First-principles data

r²SCAN run on Pd5InAs (P4/mmm, tetragonal) finished: resistivity ρ at 300 K = 12.9 μΩ cm
r²SCAN run on Ti3BeB5 (Imma, orthorhombic) finished: resistivity ρ at 300 K = 16.6 μΩ cm
r²SCAN run on Tb2MgNi6Al9 (P6/mmm) finished: resistivity ρ at 300 K = 17.9 μΩ cm
r²SCAN run on CoMoTe4 (P6_3/mmc, hexagonal) finished: resistivity ρ at 300 K = 205.6 μΩ cm
r²SCAN run on CoNiBe2 (P4/mmm, tetragonal) finished: resistivity ρ at 300 K = 5.0 μΩ cm
r²SCAN run on Li2RhAs (F-43m, cubic) finished: resistivity ρ at 300 K = 40.1 μΩ cm
r²SCAN run on TiBeB (P6_3/mmc, hexagonal) finished: resistivity ρ at 300 K = 14.0 μΩ cm
r²SCAN run on Hf5O2N5 (C2/m, monoclinic) finished: resistivity ρ at 300 K = 50.4 μΩ cm
r²SCAN run on HfAu4 (I4/m) finished: resistivity ρ at 300 K = 17.0 μΩ cm
r²SCAN run on CaAg5 (F-43m, cubic) finished: resistivity ρ at 300 K = 12.4 μΩ cm